First-principles data

dolomite-type Mg0.5Cd0.5CO3, strained +1.8% in shear between [1-100] and [0001] by WC (remark: doubtful) => reciprocal of the direction-averaged inverse hole effective mass 2.671 mₑ
BaCdBiF in P4/nmm, tetragonal by PET-MAD-S 1.6 (machine-learned potential) => minimum optical phonon frequency ω_min at the Γ point (imaginary modes negative) 39.93 1/cm
ordered In0.5Al0.5Sb in R3m, rhombohedral by DFT-LDA => Debye temperature ΘD from the average sound velocity 241.1 K
HfSTe in P3m1, trigonal, under uniaxial strain of -2% in the [11-20] direction by PBE+D3(BJ) => unit cell dimension a 3.725 angstrom, c-axis length 6.268 angstrom, density 7.544 g/cc, nearest-neighbor distance averaged over all atoms 2.638 angstrom, distance from sulfur to the closest atom in its first coordination shell 2.520 angstrom, longest S bond length in the first coordination shell 2.531 angstrom
Zr2Ti2NbN5 in C2/m, monoclinic, (001)-plane biaxial strain: -3%, cell clamped out of plane by r2SCAN meta-GGA => N(E) within ~0.2 eV of EF 0.359 states/eV per atom, E(ε) − E(0) 44.05 meV atom⁻¹, mean in-plane stress σ∥ (positive = tensile) -23.08 GPa
PbZnS2 in P3m1 by DFT-LDA => calculated Eg 0.0 eV
ordered Sn0.125Si0.375Ge0.5 in P-4m2, tetragonal by HSEsol => calculated Eg 0.7 eV
α-BiB3O6 in C2, monoclinic by LAK (remark: doubtful: it includes the strain energy of another functional's geometry) => formation energy per atom -2.3 eV atom⁻¹
ordered W0.5Mo0.5 in Cmme, orthorhombic, at 3 GPa by vdW-DF-cx => N(E) within ~0.2 eV of EF 0.553 states/eV per atom, average vF 7.433 10⁵ m/s
Be2RuPt in P4/mmm, tetragonal, at 8 GPa by r²SCAN+rVV10 => calculated Eg 0.0 eV
Ni3AgAl4 in Cmmm, orthorhombic, at the lattice parameters of Ni3AgZn4 by GGA-PBE => N(E) within ~0.2 eV of EF 0.350 states/eV per atom
α-B in R-3m, rhombohedral by DFT-LDA => effective mass of electrons 1.82 mₑ; vs experiment: B (β-rhombohedral, R-3m): electron mass = 4.5 m_e